Relaxed structures from a DFT study of interstitial N at the threading edge (a-type) dislocation in SiC (P63mc)

They can include metastable forms and reference structures, such as a clean host or a free molecule. Learned potentials proposed many of the starting structures, and made any amorphous part.

The defect in the dipole's cell (C240NSi240, charge -3), relaxed in r2SCAN:
481
Lattice="13.9724 -16.1839 0.0157 16.7774 16.1839 -0.0009 0 0 10.0766" pbc="T T T"
Si 13.464 -11.262 0.013
Si 10.401 -11.233 0.019
Si 8.991 -8.56 0.014
Si 12.027 -8.583 0.01
Si 7.486 -5.956 0.009
Si 10.503 -5.928 0.008
Si 22.881 -5.756 0.015
Si 3.007 -3.264 0.01
Si 8.904 -3.318 0.014
Si 24.561 -3.058 0.028
Si 21.321 -2.916 0.027
Si 9.962 -0.525 0.008
Si 26.478 -0.407 0.034
Si 29.576 -0.438 0.019
Si 19.139 -0.245 0.015
Si 7.688 2.065 0.046
Si 25.436 2.311 0.032
Si 28.459 2.257 0.02
Si 22.54 2.52 0.046
Si 9.026 4.886 0.001
Si 24.174 5.058 0.021
Si 21.186 5.201 0.02
Si 19.654 7.737 0.007
Si 22.727 7.698 0.011
Si 21.203 10.262 0.008
Si 12.041 10.401 -0.001
Si 18.171 10.352 0.004
Si 13.733 13.079 0.005
Si 16.804 13.05 0.005
Si 4.811 -0.775 0.058
Si 7.128 -0.81 0.118
Si 23.312 -0.304 0.076
C 15.98 -0.39 1.846
C 16.827 2.435 1.821
C 14.779 -13.961 1.9
C 13.47 -11.27 1.903
C 16.603 -11.311 1.907
C 10.404 -11.247 1.903
C 8.989 -8.586 1.892
C 12.029 -8.602 1.897
C 15.11 -8.589 1.899
C 18.234 -8.586 1.905
C 21.335 -8.567 1.907
C 7.484 -5.991 1.882
C 10.508 -5.96 1.889
C 13.535 -5.905 1.892
C 16.627 -5.854 1.892
C 22.899 -5.777 1.909
C 19.761 -5.748 1.911
C 5.955 -3.449 1.863
C 8.927 -3.365 1.888
C 3.009 -3.266 1.888
C 11.868 -3.227 1.89
C 14.903 -3.17 1.883
C 18.033 -3.059 1.879
C 24.6 -3.088 1.922
C 21.38 -2.963 1.929
C 7.332 -0.799 1.911
C 4.652 -0.704 1.896
C 1.81 -0.494 1.881
C 10.064 -0.548 1.88
C 12.994 -0.461 1.872
C 26.503 -0.418 1.918
C 29.562 -0.445 1.905
C 18.92 -0.098 1.882
C 3.987 2.117 1.87
C 7.599 2.059 1.911
C 10.836 2.217 1.872
C 13.908 2.299 1.859
C 25.446 2.303 1.91
C 28.468 2.253 1.904
C 22.512 2.445 1.929
C 19.721 2.615 1.865
C 5.818 4.775 1.894
C 8.998 4.879 1.899
C 12.124 4.975 1.879
C 24.171 5.024 1.895
C 15.163 5.052 1.867
C 18.154 5.134 1.869
C 21.18 5.15 1.89
C 10.477 7.662 1.891
C 13.567 7.704 1.882
C 16.61 7.731 1.879
C 19.653 7.708 1.884
C 22.723 7.664 1.887
C 21.2 10.233 1.881
C 18.172 10.336 1.885
C 12.052 10.384 1.892
C 15.133 10.383 1.887
C 16.804 13.034 1.891
C 13.749 13.062 1.895
C 23.382 -0.333 1.957
Si 13.159 -14.858 2.537
Si 11.894 -12.159 2.536
Si 14.988 -12.183 2.53
Si 10.488 -9.484 2.533
Si 13.555 -9.49 2.529
Si 16.662 -9.499 2.525
Si 19.793 -9.548 2.525
Si 5.95 -6.798 2.528
Si 8.997 -6.843 2.529
Si 12.029 -6.831 2.526
Si 15.098 -6.785 2.521
Si 18.221 -6.731 2.525
Si 21.327 -6.704 2.531
Si 7.459 -4.264 2.523
Si 4.455 -4.225 2.525
Si 10.429 -4.204 2.527
Si 13.422 -4.115 2.517
Si 16.526 -4.038 2.513
Si 26.124 -4.009 2.543
Si 19.738 -3.86 2.544
Si 5.995 -1.73 2.535
Si 8.748 -1.613 2.544
Si 3.173 -1.509 2.54
Si 11.589 -1.436 2.513
Si 14.572 -1.376 2.495
Si 17.61 -1.266 2.472
Si 27.976 -1.345 2.543
Si 5.389 0.966 2.543
Si 9.36 1.182 2.507
Si 2.284 1.262 2.522
Si 12.479 1.316 2.499
Si 15.488 1.391 2.485
Si 26.88 1.353 2.544
Si 18.341 1.62 2.459
Si 7.45 3.842 2.516
Si 4.179 3.907 2.507
Si 10.619 4.01 2.502
Si 13.699 4.087 2.499
Si 25.624 4.07 2.54
Si 16.697 4.183 2.494
Si 22.634 4.205 2.545
Si 19.672 4.308 2.521
Si 8.938 6.699 2.514
Si 12.044 6.772 2.51
Si 15.103 6.818 2.51
Si 24.224 6.768 2.533
Si 18.128 6.861 2.518
Si 21.184 6.863 2.531
Si 19.668 9.434 2.526
Si 10.479 9.479 2.519
Si 13.584 9.487 2.517
Si 16.637 9.481 2.52
Si 18.261 12.086 2.526
Si 15.246 12.153 2.523
Si 17.041 14.809 2.523
Si 22.949 -3.947 2.553
Si 24.863 -1.302 2.561
Si 23.877 1.425 2.562
Si 21.008 1.634 2.718
Si 21.697 -1.199 2.761
C 20.158 -0.116 2.787
C 17.631 -1.279 4.348
C 13.182 -14.864 4.434
C 11.916 -12.164 4.431
C 15 -12.181 4.429
C 19.797 -9.565 4.432
C 10.497 -9.491 4.425
C 13.562 -9.492 4.425
C 16.666 -9.497 4.427
C 5.949 -6.803 4.408
C 9.001 -6.85 4.412
C 12.027 -6.84 4.418
C 15.095 -6.791 4.422
C 18.224 -6.735 4.432
C 21.33 -6.717 4.438
C 7.46 -4.289 4.396
C 4.46 -4.234 4.395
C 10.42 -4.219 4.409
C 13.407 -4.133 4.412
C 16.514 -4.044 4.417
C 26.152 -4.021 4.443
C 19.746 -3.845 4.448
C 6.003 -1.758 4.352
C 8.751 -1.651 4.415
C 3.185 -1.547 4.409
C 11.578 -1.47 4.406
C 14.555 -1.397 4.391
C 28.038 -1.359 4.436
C 24.979 -1.305 4.447
C 5.192 0.97 4.361
C 9.514 1.202 4.397
C 2.258 1.271 4.424
C 12.496 1.304 4.4
C 26.925 1.348 4.437
C 15.489 1.371 4.383
C 23.92 1.422 4.447
C 18.396 1.597 4.352
N 21.154 1.904 4.435
C 7.441 3.777 4.417
C 4.172 3.913 4.412
C 10.627 4.01 4.405
C 13.695 4.072 4.399
C 25.647 4.066 4.435
C 16.7 4.162 4.393
C 19.669 4.325 4.402
C 22.678 4.254 4.423
C 8.931 6.679 4.417
C 12.049 6.762 4.41
C 15.105 6.806 4.405
C 24.238 6.781 4.419
C 18.126 6.862 4.403
C 21.184 6.868 4.408
C 19.67 9.431 4.404
C 10.492 9.454 4.424
C 13.596 9.477 4.415
C 16.642 9.474 4.408
C 15.269 12.141 4.415
C 18.27 12.069 4.405
C 17.078 14.791 4.416
C 22.984 -4.002 4.461
C 21.994 -1.288 4.543
Si 19.067 -0.133 4.727
Si 13.489 -11.274 5.05
Si 16.618 -11.319 5.039
Si 12.034 -8.602 5.048
Si 15.116 -8.592 5.042
Si 18.243 -8.601 5.041
Si 21.335 -8.588 5.043
Si 7.481 -5.986 5.046
Si 10.497 -5.953 5.045
Si 13.526 -5.909 5.039
Si 16.624 -5.855 5.037
Si 19.771 -5.746 5.042
Si 5.978 -3.421 5.042
Si 8.892 -3.351 5.044
Si 3.033 -3.274 5.037
Si 11.837 -3.235 5.036
Si 14.875 -3.174 5.025
Si 18.024 -3.046 5.021
Si 4.731 -0.697 5.001
Si 7.292 -0.674 5.041
Si 10.01 -0.563 5.044
Si 12.952 -0.474 5.028
Si 15.977 -0.407 4.999
Si 7.736 1.747 5.038
Si 3.961 2.093 5.021
Si 10.885 2.213 5.019
Si 13.921 2.276 5.018
Si 16.873 2.392 5.021
Si 19.735 2.613 5.048
Si 5.834 4.721 5.022
Si 8.976 4.807 5.019
Si 12.118 4.96 5.023
Si 15.164 5.029 5.024
Si 18.151 5.129 5.036
Si 21.184 5.15 5.045
Si 10.475 7.634 5.03
Si 13.57 7.691 5.032
Si 16.612 7.724 5.036
Si 19.655 7.71 5.041
Si 22.724 7.668 5.049
Si 21.209 10.244 5.043
Si 18.182 10.333 5.039
Si 12.063 10.372 5.038
Si 15.146 10.376 5.038
Si 16.836 13.027 5.039
Si 13.783 13.056 5.041
Si 14.784 -13.968 5.054
Si 10.424 -11.252 5.058
Si 8.998 -8.577 5.052
Si 22.913 -5.802 5.054
Si 24.625 -3.085 5.056
Si 21.477 -2.937 5.1
Si 1.877 -0.501 5.054
Si 29.623 -0.453 5.061
Si 23.482 -0.375 5.078
Si 26.577 -0.428 5.061
Si 28.495 2.244 5.059
Si 25.477 2.288 5.071
Si 22.607 2.525 5.064
Si 24.202 5.05 5.061
C 19.038 -0.315 6.737
C 14.817 -13.964 6.948
C 13.484 -11.265 6.941
C 16.609 -11.312 6.936
C 10.424 -11.24 6.944
C 9.002 -8.565 6.933
C 12.033 -8.588 6.936
C 15.112 -8.586 6.936
C 18.237 -8.597 6.941
C 21.338 -8.577 6.945
C 7.486 -5.98 6.921
C 10.495 -5.934 6.928
C 13.527 -5.896 6.93
C 16.625 -5.855 6.935
C 19.762 -5.761 6.945
C 5.948 -3.483 6.903
C 3.026 -3.277 6.91
C 8.868 -3.331 6.915
C 11.828 -3.216 6.922
C 14.881 -3.168 6.919
C 18.025 -3.069 6.924
C 5.09 -0.792 6.892
C 6.753 -0.813 6.92
C 2 -0.509 6.94
C 9.835 -0.55 6.935
C 12.91 -0.471 6.916
C 15.957 -0.419 6.888
C 29.652 -0.449 6.95
C 4.049 2.111 6.931
C 7.646 2.062 6.943
C 10.856 2.224 6.92
C 13.922 2.289 6.907
C 28.508 2.251 6.949
C 16.903 2.366 6.902
C 19.764 2.593 6.896
C 22.627 2.561 6.915
C 5.833 4.762 6.926
C 9.013 4.877 6.917
C 12.134 4.98 6.916
C 15.182 5.036 6.911
C 18.167 5.13 6.915
C 24.203 5.067 6.942
C 21.186 5.189 6.915
C 10.478 7.664 6.927
C 13.574 7.705 6.922
C 16.616 7.734 6.919
C 19.649 7.725 6.917
C 22.725 7.688 6.924
C 21.196 10.239 6.917
C 18.177 10.345 6.919
C 12.052 10.389 6.933
C 15.141 10.389 6.926
C 16.832 13.036 6.924
C 13.766 13.066 6.932
C 22.885 -5.765 6.959
C 24.591 -3.073 6.959
C 21.332 -2.916 6.993
C 26.586 -0.419 6.955
C 23.566 -0.339 6.96
C 25.498 2.304 6.959
Si 18.15 -4.889 7.55
Si 4.573 -2.483 7.548
Si 13.274 -2.257 7.548
Si 16.358 -2.202 7.536
Si 19.551 -2.06 7.51
Si 14.337 0.507 7.535
Si 17.372 0.576 7.478
Si 20.14 0.887 7.508
Si 5.853 2.88 7.541
Si 9.154 3.062 7.547
Si 12.318 3.185 7.545
Si 15.352 3.254 7.537
Si 7.396 5.735 7.547
Si 10.531 5.84 7.546
Si 13.627 5.916 7.547
Si 16.489 -13.117 7.57
Si 13.323 -13.045 7.577
Si 18.23 -10.461 7.561
Si 11.976 -10.36 7.572
Si 15.072 -10.391 7.566
Si 8.957 -10.298 7.58
Si 7.489 -7.689 7.57
Si 10.518 -7.685 7.569
Si 13.566 -7.685 7.563
Si 16.668 -7.68 7.56
Si 19.782 -7.633 7.563
Si 5.958 -5.154 7.563
Si 8.961 -5.066 7.566
Si 11.972 -4.994 7.559
Si 15.035 -4.965 7.553
Si 24.482 -4.876 7.573
Si 21.32 -4.793 7.583
Si 7.327 -2.503 7.554
Si 10.248 -2.319 7.558
Si 26.239 -2.194 7.578
Si 23.07 -2.087 7.592
Si 3.732 0.331 7.559
Si 8.074 0.314 7.599
Si 0.534 0.445 7.563
Si 11.259 0.446 7.555
Si 25.145 0.531 7.601
Si 28.185 0.479 7.582
Si 22.345 0.853 7.566
Si 27.047 3.178 7.584
Si 24.118 3.334 7.591
Si 18.271 3.394 7.552
Si 21.2 3.494 7.572
Si 16.649 5.982 7.553
Si 19.663 6.01 7.564
Si 22.715 5.976 7.575
Si 21.191 8.532 7.564
Si 8.907 8.57 7.555
Si 12.021 8.588 7.553
Si 15.098 8.619 7.555
Si 18.142 8.605 7.559
Si 19.725 11.172 7.56
Si 13.626 11.286 7.558
Si 16.698 11.271 7.558
Si 18.413 13.907 7.557
Si 15.365 13.962 7.559
C 7.49 -7.682 9.45
C 5.96 -5.139 9.439
C 4.517 -2.484 9.43
C 7.403 -2.51 9.43
C 13.324 -2.243 9.447
C 16.397 -2.189 9.44
C 3.541 0.36 9.433
C 11.371 0.469 9.439
C 14.414 0.529 9.426
C 17.468 0.6 9.393
C 20.405 0.898 9.426
C 12.354 3.208 9.438
C 15.381 3.281 9.416
C 18.307 3.402 9.418
C 21.202 3.537 9.435
C 13.64 5.933 9.44
C 16.661 5.99 9.436
C 19.666 6.025 9.442
C 21.194 8.538 9.447
C 15.097 8.627 9.447
C 18.138 8.61 9.446
C 19.709 11.171 9.449
C 14.41 -15.727 9.466
C 16.448 -13.102 9.468
C 13.283 -13.035 9.47
C 18.223 -10.454 9.471
C 11.959 -10.354 9.465
C 15.055 -10.382 9.468
C 8.939 -10.3 9.461
C 10.519 -7.687 9.457
C 13.565 -7.678 9.461
C 16.668 -7.674 9.463
C 19.779 -7.623 9.472
C 8.984 -5.069 9.451
C 11.99 -4.986 9.455
C 15.05 -4.956 9.453
C 18.158 -4.883 9.456
C 24.47 -4.867 9.477
C 21.315 -4.793 9.489
C 10.31 -2.307 9.45
C 26.193 -2.188 9.48
C 23.017 -2.092 9.499
C 19.579 -2.049 9.463
C 8.317 0.358 9.452
C 25.011 0.55 9.496
C 28.103 0.49 9.475
C 22.031 0.855 9.451
C 5.837 2.856 9.458
C 9.195 3.092 9.456
C 27.006 3.19 9.471
C 24.069 3.325 9.469
C 7.395 5.746 9.457
C 10.545 5.86 9.451
C 22.716 5.989 9.451
C 8.907 8.579 9.459
C 12.02 8.601 9.452
C 13.609 11.295 9.455
C 16.681 11.278 9.452
C 18.362 13.916 9.451
C 15.319 13.969 9.456
Si 16.034 -0.388 10.038
Si 16.939 2.382 10.026
Si 14.779 -13.961 10.089
Si 16.595 -11.312 10.086
Si 15.108 -8.581 10.082
Si 18.235 -8.594 10.082
Si 21.336 -8.572 10.085
Si 13.535 -5.883 10.078
Si 16.632 -5.843 10.073
Si 19.758 -5.759 10.088
Si 5.96 -3.417 10.075
Si 11.859 -3.195 10.079
Si 14.91 -3.148 10.067
Si 18.053 -3.054 10.06
Si 1.893 -0.493 10.073
Si 12.98 -0.446 10.064
Si 4.01 2.101 10.067
Si 10.884 2.236 10.065
Si 13.958 2.307 10.052
Si 19.82 2.576 10.081
Si 5.832 4.753 10.069
Si 12.146 4.989 10.064
Si 15.195 5.048 10.059
Si 18.187 5.13 10.072
Si 10.48 7.673 10.071
Si 13.574 7.714 10.069
Si 16.62 7.738 10.074
Si 15.131 10.398 10.076

The defect in the dipole's cell (C240NSi240, charge +3), relaxed in r2SCAN:
481
Lattice="13.9724 -16.1839 0.0157 16.7774 16.1839 -0.0009 0 0 10.0766" pbc="T T T"
Si 3.013 -3.258 0.005
Si 11.866 -3.207 0.007
Si 9.964 -0.533 0.006
Si 26.498 -0.408 0.013
Si 23.34 -0.303 0.028
Si 7.634 2.068 0.016
Si 10.849 2.237 0.003
Si 22.549 2.525 0.017
Si 19.808 2.583 0.013
Si 9 4.901 0.004
Si 12.124 4.996 0.002
Si 21.182 5.201 0.015
Si 19.649 7.735 0.005
Si 16.813 13.053 0
Si 4.824 -0.752 0.058
C 5.973 -3.461 1.842
C 7.393 -1.004 1.789
C 14.815 -13.956 1.9
C 10.416 -11.258 1.89
C 13.483 -11.274 1.898
C 16.609 -11.296 1.909
C 8.995 -8.6 1.882
C 12.037 -8.613 1.892
C 15.113 -8.585 1.901
C 18.233 -8.571 1.909
C 21.33 -8.553 1.911
C 7.487 -6.012 1.872
C 10.516 -5.982 1.882
C 13.537 -5.906 1.895
C 16.627 -5.846 1.9
C 22.905 -5.777 1.906
C 19.764 -5.737 1.912
C 8.941 -3.414 1.869
C 3.041 -3.233 1.888
C 11.87 -3.228 1.896
C 14.903 -3.166 1.898
C 18.039 -3.052 1.903
C 24.618 -3.09 1.905
C 21.413 -2.996 1.894
C 4.733 -0.615 1.93
C 1.855 -0.476 1.872
C 10.063 -0.542 1.896
C 12.995 -0.458 1.89
C 16.01 -0.388 1.894
C 26.535 -0.418 1.899
C 29.596 -0.439 1.896
C 23.446 -0.34 1.903
C 19.002 -0.106 1.921
C 7.468 1.951 1.906
C 4.031 2.145 1.893
C 10.778 2.209 1.895
C 28.493 2.248 1.893
C 13.878 2.299 1.886
C 25.466 2.295 1.887
C 16.823 2.428 1.863
C 22.548 2.465 1.895
C 19.702 2.625 1.883
C 5.81 4.796 1.897
C 8.959 4.851 1.904
C 12.097 4.969 1.895
C 15.148 5.05 1.885
C 24.182 5.021 1.879
C 18.141 5.137 1.877
C 21.176 5.145 1.884
C 10.464 7.654 1.895
C 13.558 7.701 1.89
C 16.606 7.736 1.884
C 19.65 7.707 1.881
C 22.723 7.652 1.878
C 21.207 10.229 1.872
C 18.182 10.35 1.884
C 12.054 10.38 1.889
C 15.136 10.386 1.886
C 16.823 13.043 1.886
C 13.765 13.064 1.887
C 20.424 -0.063 2.326
Si 13.194 -14.853 2.53
Si 11.911 -12.161 2.528
Si 15.003 -12.173 2.528
Si 10.497 -9.495 2.525
Si 13.564 -9.493 2.528
Si 16.663 -9.483 2.529
Si 19.788 -9.514 2.53
Si 9.006 -6.866 2.521
Si 5.95 -6.816 2.521
Si 12.041 -6.849 2.524
Si 15.099 -6.785 2.526
Si 18.219 -6.719 2.529
Si 21.33 -6.691 2.532
Si 7.468 -4.302 2.513
Si 4.455 -4.239 2.514
Si 10.456 -4.243 2.519
Si 13.428 -4.124 2.525
Si 16.523 -4.04 2.526
Si 22.974 -3.96 2.53
Si 26.14 -4.014 2.533
Si 19.745 -3.866 2.535
Si 5.984 -1.764 2.519
Si 8.83 -1.699 2.524
Si 3.221 -1.469 2.539
Si 11.605 -1.444 2.527
Si 14.581 -1.38 2.515
Si 17.66 -1.27 2.502
Si 24.914 -1.309 2.526
Si 28.008 -1.347 2.531
Si 5.513 1.1 2.51
Si 9.319 1.166 2.522
Si 2.329 1.279 2.513
Si 12.444 1.315 2.517
Si 15.466 1.396 2.512
Si 23.904 1.428 2.525
Si 26.908 1.353 2.528
Si 18.344 1.607 2.49
Si 4.177 3.95 2.51
Si 7.401 3.859 2.514
Si 10.59 4.012 2.516
Si 13.677 4.095 2.518
Si 25.636 4.067 2.524
Si 16.686 4.19 2.514
Si 22.645 4.218 2.528
Si 19.662 4.322 2.526
Si 8.92 6.707 2.52
Si 12.033 6.774 2.52
Si 15.096 6.824 2.52
Si 24.229 6.76 2.522
Si 18.121 6.866 2.522
Si 21.18 6.858 2.525
Si 19.668 9.43 2.522
Si 10.48 9.479 2.518
Si 13.586 9.486 2.519
Si 16.64 9.488 2.522
Si 18.279 12.099 2.523
Si 15.261 12.153 2.52
Si 17.075 14.813 2.518
Si 21.816 -1.237 2.553
Si 21.057 1.69 2.638
C 5.978 -1.832 4.325
C 13.241 -14.863 4.426
C 11.932 -12.172 4.421
C 15.025 -12.183 4.426
C 10.505 -9.505 4.415
C 13.572 -9.502 4.422
C 16.671 -9.49 4.43
C 19.79 -9.527 4.438
C 9.007 -6.871 4.404
C 12.036 -6.857 4.414
C 5.945 -6.821 4.4
C 15.095 -6.794 4.426
C 18.219 -6.722 4.435
C 21.329 -6.695 4.439
C 4.45 -4.262 4.382
C 7.463 -4.322 4.386
C 10.437 -4.252 4.4
C 13.403 -4.138 4.419
C 16.502 -4.048 4.43
C 26.163 -4.016 4.434
C 22.978 -3.945 4.447
C 19.733 -3.84 4.443
C 8.784 -1.717 4.394
C 3.255 -1.501 4.41
C 11.544 -1.474 4.417
C 14.513 -1.405 4.411
C 28.058 -1.355 4.424
C 17.598 -1.314 4.388
C 21.971 -1.284 4.389
C 24.968 -1.309 4.422
C 5.589 1.093 4.429
C 9.264 1.165 4.431
C 2.385 1.274 4.419
C 12.393 1.304 4.422
C 26.949 1.345 4.42
C 15.43 1.382 4.415
C 23.926 1.428 4.413
C 18.363 1.57 4.402
N 21.142 1.847 4.388
C 4.194 3.938 4.417
C 7.401 3.853 4.42
C 10.577 4 4.419
C 13.662 4.076 4.417
C 25.653 4.058 4.418
C 16.681 4.162 4.412
C 22.669 4.24 4.406
C 19.657 4.3 4.406
C 8.92 6.698 4.422
C 12.03 6.764 4.419
C 15.096 6.807 4.414
C 24.236 6.766 4.407
C 18.119 6.853 4.406
C 21.175 6.855 4.402
C 19.664 9.42 4.398
C 10.483 9.478 4.423
C 13.595 9.478 4.416
C 16.647 9.479 4.408
C 15.286 12.146 4.411
C 18.294 12.087 4.401
C 17.122 14.801 4.411
Si 10.432 -11.265 5.047
Si 13.5 -11.281 5.047
Si 16.62 -11.303 5.047
Si 9.001 -8.602 5.044
Si 12.041 -8.621 5.045
Si 15.115 -8.594 5.047
Si 18.233 -8.578 5.049
Si 7.484 -6.03 5.04
Si 10.509 -5.992 5.043
Si 13.527 -5.922 5.045
Si 16.615 -5.86 5.048
Si 19.763 -5.751 5.048
Si 5.961 -3.513 5.038
Si 8.92 -3.445 5.045
Si 3.053 -3.263 5.036
Si 11.839 -3.252 5.044
Si 14.864 -3.186 5.045
Si 18.008 -3.085 5.05
Si 4.807 -0.665 5.011
Si 26.591 -0.424 5.049
Si 23.508 -0.327 5.042
Si 4.067 2.139 5.043
Si 10.754 2.208 5.048
Si 28.527 2.241 5.05
Si 13.842 2.292 5.046
Si 22.592 2.514 5.035
Si 19.747 2.592 5.048
Si 5.808 4.804 5.037
Si 8.966 4.857 5.033
Si 12.089 4.963 5.039
Si 15.141 5.036 5.042
Si 24.2 5.035 5.047
Si 18.143 5.124 5.048
Si 21.176 5.139 5.04
Si 22.719 7.645 5.042
Si 10.467 7.654 5.037
Si 13.561 7.693 5.039
Si 16.608 7.724 5.041
Si 19.647 7.698 5.041
Si 21.2 10.212 5.04
Si 18.187 10.336 5.038
Si 12.067 10.377 5.039
Si 15.149 10.376 5.039
Si 16.849 13.031 5.039
Si 13.796 13.057 5.036
Si 14.852 -13.962 5.053
Si 21.331 -8.56 5.051
Si 22.907 -5.777 5.057
Si 24.646 -3.084 5.051
Si 21.408 -2.958 5.075
Si 7.312 -1.074 5.129
Si 9.984 -0.567 5.064
Si 1.915 -0.489 5.06
Si 12.908 -0.471 5.051
Si 15.864 -0.376 5.051
Si 29.649 -0.449 5.056
Si 18.644 -0.077 5.123
Si 7.484 2.017 5.051
Si 25.495 2.29 5.051
Si 16.813 2.416 5.059
C 14.851 -13.963 6.944
C 10.432 -11.251 6.932
C 13.495 -11.272 6.936
C 16.617 -11.304 6.94
C 9.005 -8.58 6.923
C 12.04 -8.601 6.931
C 15.114 -8.587 6.939
C 18.232 -8.581 6.947
C 21.331 -8.557 6.949
C 7.488 -5.997 6.912
C 10.503 -5.953 6.922
C 13.527 -5.9 6.934
C 16.618 -5.851 6.943
C 19.753 -5.75 6.946
C 5.954 -3.496 6.895
C 8.888 -3.361 6.904
C 3.046 -3.265 6.905
C 11.826 -3.224 6.926
C 14.87 -3.167 6.933
C 18.012 -3.072 6.943
C 24.597 -3.067 6.947
C 5.146 -0.775 6.877
C 6.786 -0.809 6.892
C 9.818 -0.556 6.935
C 2.038 -0.5 6.939
C 12.877 -0.469 6.935
C 15.914 -0.408 6.929
C 26.596 -0.421 6.937
C 29.677 -0.447 6.941
C 18.945 -0.306 6.899
C 23.548 -0.339 6.918
C 4.088 2.124 6.938
C 7.58 2.083 6.94
C 10.795 2.224 6.942
C 28.528 2.245 6.936
C 13.877 2.295 6.935
C 25.502 2.298 6.934
C 16.868 2.374 6.937
C 22.611 2.547 6.89
C 19.748 2.587 6.897
C 5.824 4.791 6.937
C 8.989 4.891 6.928
C 12.107 4.983 6.93
C 15.162 5.04 6.927
C 18.155 5.129 6.923
C 24.201 5.055 6.925
C 21.177 5.183 6.908
C 10.467 7.676 6.932
C 13.564 7.707 6.929
C 16.611 7.737 6.923
C 19.644 7.722 6.915
C 22.723 7.677 6.916
C 21.197 10.232 6.911
C 12.052 10.395 6.931
C 15.144 10.393 6.925
C 18.183 10.351 6.917
C 16.849 13.043 6.92
C 13.778 13.069 6.924
C 22.881 -5.744 6.954
C 21.31 -2.883 6.968
Si 7.357 -2.57 7.548
Si 4.587 -2.483 7.544
Si 22.33 0.845 7.549
Si 16.502 -13.1 7.574
Si 13.34 -13.046 7.57
Si 11.982 -10.37 7.567
Si 15.073 -10.386 7.568
Si 18.221 -10.432 7.57
Si 8.958 -10.315 7.568
Si 7.49 -7.713 7.562
Si 10.524 -7.709 7.564
Si 13.567 -7.692 7.565
Si 16.661 -7.674 7.568
Si 19.775 -7.62 7.569
Si 5.96 -5.182 7.558
Si 8.973 -5.108 7.562
Si 11.976 -5.011 7.563
Si 15.03 -4.97 7.564
Si 18.139 -4.896 7.565
Si 24.486 -4.87 7.57
Si 21.312 -4.792 7.573
Si 10.26 -2.337 7.561
Si 13.267 -2.261 7.562
Si 16.338 -2.205 7.562
Si 26.249 -2.195 7.569
Si 19.525 -2.086 7.559
Si 23.074 -2.088 7.572
Si 8.112 0.338 7.569
Si 3.754 0.35 7.566
Si 11.242 0.45 7.57
Si 0.554 0.452 7.561
Si 14.292 0.519 7.571
Si 25.151 0.533 7.572
Si 28.199 0.478 7.571
Si 17.279 0.617 7.583
Si 20.117 0.908 7.552
Si 5.828 2.928 7.573
Si 9.121 3.089 7.563
Si 12.277 3.195 7.564
Si 27.056 3.171 7.57
Si 15.313 3.27 7.567
Si 24.114 3.323 7.567
Si 18.255 3.402 7.565
Si 21.193 3.493 7.565
Si 7.383 5.768 7.557
Si 10.516 5.857 7.558
Si 13.609 5.923 7.56
Si 16.636 5.987 7.564
Si 19.655 6.008 7.565
Si 22.712 5.965 7.566
Si 21.187 8.519 7.56
Si 8.902 8.586 7.558
Si 12.016 8.595 7.558
Si 15.092 8.62 7.56
Si 18.139 8.605 7.559
Si 19.729 11.17 7.556
Si 13.628 11.287 7.557
Si 16.7 11.271 7.557
Si 18.423 13.911 7.556
Si 15.375 13.963 7.555
C 8.945 -10.313 9.448
C 7.492 -7.698 9.44
C 10.523 -7.702 9.45
C 5.964 -5.15 9.43
C 8.989 -5.09 9.441
C 4.532 -2.464 9.433
C 7.414 -2.54 9.4
C 3.569 0.378 9.436
C 8.308 0.367 9.422
C 20.401 0.901 9.441
C 22.031 0.854 9.438
C 15.357 3.283 9.446
C 24.075 3.318 9.442
C 18.293 3.4 9.432
C 21.193 3.532 9.43
C 16.648 5.991 9.446
C 19.659 6.021 9.442
C 22.715 5.978 9.441
C 21.193 8.53 9.44
C 18.137 8.614 9.446
C 19.718 11.18 9.446
C 16.685 11.283 9.45
C 18.376 13.924 9.446
C 15.331 13.974 9.448
C 14.432 -15.72 9.46
C 16.471 -13.093 9.474
C 13.303 -13.038 9.463
C 11.968 -10.363 9.458
C 15.061 -10.379 9.468
C 18.222 -10.436 9.477
C 13.567 -7.68 9.461
C 16.665 -7.666 9.469
C 19.774 -7.608 9.476
C 22.874 -7.594 9.476
C 11.99 -4.991 9.457
C 15.047 -4.953 9.462
C 18.153 -4.877 9.468
C 24.473 -4.864 9.47
C 21.314 -4.789 9.473
C 10.308 -2.31 9.452
C 13.319 -2.241 9.458
C 16.392 -2.182 9.463
C 26.204 -2.187 9.467
C 19.578 -2.059 9.485
C 23.023 -2.092 9.474
C 11.355 0.471 9.452
C 14.398 0.533 9.457
C 25.023 0.545 9.463
C 28.12 0.488 9.461
C 17.444 0.613 9.459
C 5.831 2.876 9.472
C 9.147 3.092 9.475
C 12.317 3.207 9.46
C 27.019 3.18 9.454
C 7.383 5.766 9.465
C 10.523 5.861 9.463
C 13.621 5.932 9.454
C 12.013 8.602 9.456
C 15.09 8.628 9.451
C 13.612 11.297 9.452
Si 14.799 -13.955 10.087
Si 13.475 -11.262 10.086
Si 16.599 -11.294 10.088
Si 10.412 -11.24 10.085
Si 8.997 -8.575 10.081
Si 12.035 -8.593 10.082
Si 15.109 -8.577 10.085
Si 18.231 -8.575 10.087
Si 21.33 -8.549 10.089
Si 7.489 -5.979 10.076
Si 10.513 -5.95 10.078
Si 13.538 -5.889 10.082
Si 16.628 -5.841 10.082
Si 19.756 -5.752 10.088
Si 22.885 -5.751 10.084
Si 5.958 -3.438 10.053
Si 8.921 -3.352 10.069
Si 14.907 -3.153 10.081
Si 18.043 -3.058 10.079
Si 24.575 -3.061 10.087
Si 21.335 -2.935 10.077
Si 7.123 -0.834 10.076
Si 1.907 -0.488 10.064
Si 12.973 -0.451 10.081
Si 16.019 -0.391 10.082
Si 29.596 -0.437 10.087
Si 19.144 -0.258 10.084
Si 4.026 2.126 10.074
Si 13.93 2.313 10.078
Si 25.45 2.309 10.084
Si 28.479 2.256 10.086
Si 16.92 2.4 10.066
Si 5.822 4.793 10.073
Si 15.178 5.058 10.077
Si 18.176 5.137 10.079
Si 24.18 5.051 10.082
Si 10.471 7.681 10.076
Si 13.565 7.718 10.077
Si 16.614 7.743 10.079
Si 22.727 7.686 10.08
Si 21.202 10.25 10.075
Si 12.043 10.402 10.074
Si 15.132 10.4 10.077
Si 18.173 10.356 10.078
Si 13.745 13.079 10.075
